Calculated properties

crystal  symmetry  case  method  remark  result
rutile germania  -  nearest-neighbor N(O)–N(O) pair, charge +1, spin 1/2, about C1 symmetry, nucleus: Ge with 5 O at 1.84 to 1.93 Å and 1 N at 1.93 Å, 1.93 Å from the atom with the most spin  DD-PBE0 on HSE06 geometries  this charge is never the stable one  net spin on the atom (in its Voronoi cell) -0.005 electrons
monoclinic HfO2  P21/c  Ti on Hf's site next to interstitial N, charge +2, spin 1/2, about C1 symmetry, nucleus: Hf with 7 O at 2.03 to 2.29 Å and 1 N at 2.93 Å, 2.93 Å from the atom with the most spin  r²SCAN on HSE06 geometries  -  net spin on the atom (in its Voronoi cell) 0.007 electrons
silicon (Si)  -  nearest-neighbor Mn(i)–Ga(Si) pair, charge +1, spin 5/2, about C3v symmetry, nucleus: Si with 4 Si at 2.34 to 2.36 Å, 4.86 Å from the atom with the most spin, mean of 3 alike  r²SCAN on HSE06 geometries  -  net spin on the atom (in its Voronoi cell) 0.028 electrons
gallium(III) arsenide (GaAs)  -  nearest-neighbor V(As)–Be(Ga) pair, charge +1, spin 1/2, about Cs symmetry, nucleus: Ga with 4 As at 2.45 to 2.47 Å, 4.04 Å from the atom with the most spin  PBEsol on HSE06 geometries  this charge is never the stable one  net spin on the atom (in its Voronoi cell) 0.017 electrons
zincblende Si0.5Ge0.5  -  Co(i), an ordered alloy, charge 0, spin 3/2, about Td symmetry, nucleus: Si with 4 Ge at 2.40 Å, 4.61 Å from the atom with the most spin, mean of 12 alike  HSE06  -  net spin on the atom (in its Voronoi cell) 0.018 electrons; net s spin on the atom (in its PAW sphere) 0.001 electrons; net p spin on the atom (in its PAW sphere) 0.005 electrons
HfZrO4  Pc  Zn on Hf's site, polar orthorhombic phase, Hf and Zr in alternate (001) planes, charge -1, spin 1/2, about C1 symmetry, nucleus: Zn with 6 O at 2.09 to 2.26 Å, part of the defect, 2.09 Å from the atom with the most spin  DD-PBE0 on HSE06 geometries  this charge is never the stable one  net spin on the atom (in its Voronoi cell) -0.002 electrons
monoclinic zirconium dioxide  #14  Ni(Zr), charge 0, spin 1, about C1 symmetry, nucleus: Zr with 7 O at 2.05 to 2.28 Å, 3.87 Å from the atom with the most spin  DD-PBE0 on HSE06 geometries  a lower, rearranged state exists  net spin on the atom (in its Voronoi cell) -0.011 electrons
cassiterite (stannic oxide)  -  Y(Sn), charge 0, spin 1/2, about Cs symmetry, nucleus: Sn with 6 O at 1.99 to 2.15 Å, 2.15 Å from the atom with the most spin  r²SCAN on HSE06 geometries  -  net spin on the atom (in its Voronoi cell) -0.007 electrons
α-quartz SiO2  P3221  Hg on Si's site, charge +1, spin 3/2, about C1 symmetry, nucleus: Si with 4 O at 1.59 to 1.67 Å, 1.67 Å from the atom with the most spin  DD-PBE0 on HSE06 geometries  a lower, rearranged state exists; the ground state is unsure  net spin on the atom (in its Voronoi cell) -0.004 electrons
4H-SiC  P63mc  S on C's site next to a vacancy of Si, 4H polytype, charge +1, spin 3/2, on the hexagonal site of Si and the quasi-cubic site of C, about Cs symmetry, nucleus: Si with 4 C at 1.85 to 1.89 Å, 1.85 Å from the atom with the most spin, mean of 2 alike  HSE06  a state with opposed spins is lower; the ground state is unsure  net spin on the atom (in its Voronoi cell) 0.012 electrons; net s spin on the atom (in its PAW sphere) -0.004 electrons; net p spin on the atom (in its PAW sphere) -0.008 electrons; net d spin on the atom (in its PAW sphere) 0.012 electrons
gallium(III) phosphide (GaP)  -  nearest-neighbor Si(Ga)–N(P) pair, charge 0, spin 1/2, about Cs symmetry, nucleus: Si with 1 N at 1.83 Å and 3 P at 2.32 to 2.33 Å, part of the defect and with the most spin  HSE06  probably depends on the cell's size  net spin on the atom (in its Voronoi cell) 0.112 electrons; net s spin on the atom (in its PAW sphere) 0.028 electrons; net p spin on the atom (in its PAW sphere) 0.014 electrons; net d spin on the atom (in its PAW sphere) 0.007 electrons
cubic yttria  #206  nearest-neighbor Ge(Y)–Ca(Y) pair, charge +1, spin 1/2, on the Y site with 6 O at a mean 2.28 Å and the Y site with 6 O at a mean 2.28 Å, about C1 symmetry, nucleus: Y with 6 O at 2.19 to 2.43 Å, 2.29 Å from the atom with the most spin  PBEsol on HSE06 geometries  -  net spin on the atom (in its Voronoi cell) -0.007 electrons